{"compound": "TMS-functionalized amorphous SiO2 with 2.1 O-TMS groups/nm² and 2.1 OH groups/nm²", "system": "etch step (*O)3Si(OSi(CH3)3) + HCl(g) → (*O)3SiCl + Si(CH3)3(OH)(g) (HCl replacing OSi(CH3)3), at the Si that starts bonded to O at 1.59, O at 1.61, O at 1.65 and O at 1.65 Å, whose 1.59 Å bond breaks, 1.45 nm² cell", "method": "HSE06-D3(BJ)//r²SCAN+rVV10 with a CCSD(T) cluster correction", "remark": "not checked against measurements; one patch of a glass that a learned potential made; one site of one small amorphous model", "adsorption energy before reaction (negative if bound) [eV]": -0.39, "reaction energy (from the separated reactants to the separated products) [eV]": 0.75, "reaction energy (from the separated reactants to the adsorbed products, before desorption) [eV]": 0.27, "desorption energy of the gaseous product [eV]": 0.48}
{"compound": "ScF3(100) at its fivefold site", "system": "ligand transfer F* + AlCl(CH3)2 → Cl* + AlF(CH3)2, which hands Cl to a top Sc atom (originally bonded to 5 F; already with 1 Cl in place of as many F), 1.62 nm² cell", "method": "rev-vdW-DF2//r²SCAN+rVV10", "remark": "not checked against measurements", "adsorption energy before reaction (negative if bound) [eV]": -1.91}
{"compound": "Si(111), with one OH on each top Si atom", "system": "reaction O-H* + AlMe3 → O-AlMe2* + CH4 (first ligand exchange), 1.15 nm² cell", "method": "HSE06-D3(BJ)//r²SCAN+rVV10 with a ωB97M-V cluster correction", "remark": "not checked against measurements", "adsorption energy before reaction (negative if bound) [eV]": -1.16, "reaction energy (from the separated reactants to the separated products) [eV]": -2.41, "reaction energy (from the separated reactants to the adsorbed products, before desorption) [eV]": -2.20}
{"compound": "Ge(111) with one H on each top Ge atom", "system": "etch step (*Ge)SiBr3 + Br(g) → *Ge• + SiBr4(g) (Br• breaking the last Si-Ge back bond, from the Si side), 1.25 nm² cell", "method": "r²SCAN+rVV10", "remark": "not checked against measurements; the gas has taken charge in one state, which semilocal DFT tends to put too low; without the halogen atom's spin-orbit coupling", "adsorption energy before reaction (negative if bound) [eV]": -0.38}
{"compound": "(0001) surface of β-Si3N4 covered with 6.0 F/nm² and 6.0 NH/nm²", "system": "ligand transfer F* + AlCl(CH3)2 → CH3* + AlFCl(CH3), which hands CH3 to a top Si atom (originally bonded to 3 N and 1 F), 1.50 nm² cell", "method": "RPBE//r²SCAN+rVV10", "remark": "not checked against measurements", "adsorption energy before reaction (negative if bound) [eV]": 0.07, "reaction energy (from the separated reactants to the separated products) [eV]": -0.12, "reaction energy (from the separated reactants to the adsorbed products, before desorption) [eV]": 0.15, "desorption energy of the gaseous product [eV]": -0.28}
{"compound": "clean GaN(0001)-2×2 with Ga adatoms", "system": "reaction SiH2Cl2(g) → SiH2Cl* + Cl* (dissociative adsorption; SiH2Cl goes to the Ga adatom and Cl to the Ga rest atom) at an adatom and the nearest rest atom (bare Ga and bare Ga), 1.05 nm² cell", "method": "rev-vdW-DF2//r²SCAN+rVV10", "remark": "not checked against measurements", "adsorption energy before reaction (negative if bound) [eV]": -0.52, "reaction energy (from the separated reactants to the product, at the best site found) [eV]": -1.97}
{"compound": "a-InGaZnO4 at a surface coverage of 6.9 OH/nm²", "system": "reaction O-H* + InMe2(dmp) → O-InMe(dmp)* + CH4 (first ligand exchange; dmp = 3-dimethylaminopropyl), 1.16 nm² cell", "method": "HSE06-D3(BJ)//r²SCAN+rVV10", "remark": "not checked against measurements; a bond of the adsorbed molecule has already changed; includes a rearrangement of the surface; one patch of a glass that a learned potential made", "adsorption energy before reaction (negative if bound) [eV]": -1.38}
{"compound": "clean Ir(111)", "system": "reaction O2 → O* + O* (dissociative adsorption), 1.02 nm² cell", "method": "RPBE//r²SCAN+rVV10", "remark": "not checked against measurements", "adsorption energy before reaction (negative if bound) [eV]": -0.71, "reaction energy (from the separated reactants to the product, at the best site found) [eV]": -2.67}
{"compound": "LaF3(0001)", "system": "ligand transfer F* + BF2Cl → Cl* + BF3, which hands Cl to a top La atom (originally bonded to 9 F), 1.33 nm² cell", "method": "RPBE//r²SCAN+rVV10", "remark": "not checked against measurements", "adsorption energy before reaction (negative if bound) [eV]": -0.32, "reaction energy (from the separated reactants to the separated products) [eV]": -0.49, "reaction energy (from the separated reactants to the adsorbed products, before desorption) [eV]": -0.38, "desorption energy of the gaseous product [eV]": -0.11}
{"compound": "(10-14) facet of NiCl2", "system": "ligand transfer Cl* + CH3COOH → CH3COO* + HCl, which hands CH3COO to a top Ni atom (originally bonded to 5 Cl), 1.44 nm² cell", "method": "r²SCAN+rVV10", "remark": "not checked against measurements", "adsorption energy before reaction (negative if bound) [eV]": -1.07, "reaction energy (from the separated reactants to the separated products) [eV]": 0.25, "reaction energy (from the separated reactants to the adsorbed products, before desorption) [eV]": 0.07, "desorption energy of the gaseous product [eV]": 0.18}
{"compound": "H-terminated Ge(001)-(2×1)", "system": "reaction SiHCl3(g) + H* → SiHCl2* + HCl(g) (exchange with a surface group; the molecule's Si atom gives one of its own H atoms to the leaving group, and takes the surface's) at a surface Sn atom next to Ge, 2.56 nm² cell", "method": "r²SCAN+rVV10", "remark": "not checked against measurements", "adsorption energy before reaction (negative if bound) [eV]": -0.31, "reaction energy (from the separated reactants to the separated products) [eV]": 0.40, "reaction energy (from the separated reactants to the adsorbed products, before desorption) [eV]": 0.25, "desorption energy of the gaseous product [eV]": 0.16}
{"compound": "clean NiO(100)", "system": "ligand transfer O* + SF4 → O-SF3* + F*, which hands F to a top Ni atom (originally bonded to 5 O), 1.38 nm² cell", "method": "r²SCAN+rVV10", "remark": "not checked against measurements", "adsorption energy before reaction (negative if bound) [eV]": -1.16, "reaction energy (from the separated reactants to the product) [eV]": -0.83}
{"compound": "adsorbate-free Sc2O3(111) (bixbyite)", "system": "ligand transfer O* + SO2Cl2 → O-SO2Cl* + Cl*, which hands Cl to a top Sc atom (originally bonded to 5 O), 1.67 nm² cell", "method": "HSE06-D3(BJ)//r²SCAN+rVV10", "remark": "not checked against measurements", "adsorption energy before reaction (negative if bound) [eV]": -1.04}
{"compound": "clean ZnO(10-10) (wurtzite)", "system": "reaction Si2Cl6 → SiCl3* + SiCl3* (dissociative adsorption; SiCl3 = trichlorosilyl), 1.34 nm² cell", "method": "RPBE//r²SCAN+rVV10", "remark": "not checked against measurements", "adsorption energy before reaction (negative if bound) [eV]": -0.12, "reaction energy (from the separated reactants to the product) [eV]": -0.90}
{"compound": "clean a-HfO2", "system": "etch step SOCl2(g) → Cl (on 1 Hf) + SOCl (on 1 Hf and 1 O), with the surface's O-Hf formed, and Hf-O parted (SOCl2 breaking its S-Cl bond), 1.19 nm² cell", "method": "RPBE//r²SCAN+rVV10", "remark": "not checked against measurements; one patch of a glass that a learned potential made", "adsorption energy before reaction (negative if bound) [eV]": -0.36, "reaction energy (from the separated reactants to the product) [eV]": -1.07}
{"compound": "Si0.5Ge0.5(100)-2×1 capped with one Cl per dimer atom", "system": "etch step H(g) → H (on the site's own Si), with the surface's Si-Ge parted (the first reaction of H• near the Si-Ge back bond of (*Ge)(*GeCl)(*Si)SiCl), 1.22 nm² cell", "method": "r²SCAN+rVV10", "remark": "not checked against measurements; one random arrangement of the alloy", "adsorption energy before reaction (negative if bound) [eV]": -0.07, "reaction energy (from the separated reactants to the product) [eV]": -1.37}
{"compound": "hydroxylated Al2O3(0001) (α phase) with 5.1 terminal OH and 5.1 bridging OH per square nanometre", "system": "reaction O-H* + SiH(NMe2)3 → O-SiH(NMe2)2* + HNMe2 (first ligand exchange), 1.37 nm² cell", "method": "RPBE//r²SCAN+rVV10", "remark": "not checked against measurements", "adsorption energy before reaction (negative if bound) [eV]": 0.55, "reaction energy (from the separated reactants to the separated products) [eV]": -0.55, "reaction energy (from the separated reactants to the separated products, at the best site found) [eV]": -0.27, "reaction energy (from the separated reactants to the adsorbed products, before desorption) [eV]": -0.18, "desorption energy of the gaseous product [eV]": -0.37}
{"compound": "otherwise clean GaN(10-10) slab with a single Sc atom in the nearest like top site that has no bond to the site", "system": "reaction NH3(g) + CH3* → NH2* + CH4(g) (exchange with a surface group; the molecule's H atom bonds to the surface group's C atom, and the rest of the molecule stays on the surface) at a surface Ga atom, a neighbouring N bears H, 1.32 nm² cell", "method": "rev-vdW-DF2//r²SCAN+rVV10", "remark": "not checked against measurements", "adsorption energy before reaction (negative if bound) [eV]": -1.46, "reaction energy (from the separated reactants to the separated products) [eV]": -1.10, "reaction energy (from the separated reactants to the adsorbed products, before desorption) [eV]": -1.40, "desorption energy of the gaseous product [eV]": 0.30}
{"compound": "clean In0.5Ga0.5As(110) surface", "system": "etch step *GaF + HF(g) → *GaF-F + H (on 1 As) (HF splitting its H-F bond; once the site has reacted with 1 HF), 1.46 nm² cell", "method": "rev-vdW-DF2//r²SCAN+rVV10", "remark": "not checked against measurements; the alloy is an ordered stand-in", "adsorption energy before reaction (negative if bound) [eV]": -0.95, "reaction energy (from the separated reactants to the product) [eV]": -0.19}
{"compound": "adsorbate-free c(4×4)β GaAs(001)", "system": "reaction Te(C2H5)2(g) → TeC2H5* + C2H5* (dissociative adsorption) at the two atoms of one dimer (bare As and bare As), the dimer is the middle one of its block, 1.28 nm² cell", "method": "HSE06-D3(BJ)//r²SCAN+rVV10", "remark": "not checked against measurements", "adsorption energy before reaction (negative if bound) [eV]": -0.91, "reaction energy (from the separated reactants to the product) [eV]": -0.41}
{"compound": "clean Ti(0001)", "system": "reaction AlMe3 → AlMe2* + Me* (dissociative adsorption), 1.19 nm² cell", "method": "RPBE//r²SCAN+rVV10", "remark": "not checked against measurements; its electronic state is in doubt; r2SCAN+rVV10's magnetism here may be an artefact", "adsorption energy before reaction (negative if bound) [eV]": -1.02, "reaction energy (from the separated reactants to the product, at the best site found) [eV]": -1.71}
{"compound": "H-terminated diamond(100)-(2×1) with one H per dimer atom", "system": "etch step (*C)CH3 + H(g) → *C• + CH4(g) (H• breaking the last C-C back bond; once the site has reacted with 2 H2), 1.01 nm² cell", "method": "RPBE//r²SCAN+rVV10", "remark": "not checked against measurements", "adsorption energy before reaction (negative if bound) [eV]": 0.08, "reaction energy (from the separated reactants to the separated products) [eV]": -4.64, "reaction energy (from the separated reactants to the adsorbed products, before desorption) [eV]": -4.54, "desorption energy of the gaseous product [eV]": -0.10}
{"compound": "bare rutile SnO2(110)", "system": "ligand transfer O* + CF4 → O-CF3* + F*, which hands F to a top Sn atom (originally bonded to 5 O), 1.29 nm² cell", "method": "rev-vdW-DF2//r²SCAN+rVV10", "remark": "not checked against measurements; sensitive to the slab's thickness", "adsorption energy before reaction (negative if bound) [eV]": -0.28, "reaction energy (from the separated reactants to the product) [eV]": -1.66}
{"compound": "clean rutile TiO2(110) surface", "system": "ligand transfer O* + Hacnac → O-H* + acnac* (acnac = 4-iminopent-2-en-2-olate), which hands acnac to a top Ti atom (originally bonded to 5 O), 1.15 nm² cell", "method": "r²SCAN+rVV10", "remark": "not checked against measurements; sensitive to the slab's thickness", "adsorption energy before reaction (negative if bound) [eV]": -2.12, "reaction energy (from the separated reactants to the product) [eV]": -1.80}